DFT-PBEsol gives U$_{2}$Pt$_{2}$In (P4/mbm, tetragonal) (remark: not the ground state) a volume of 21.1 Å3/atom.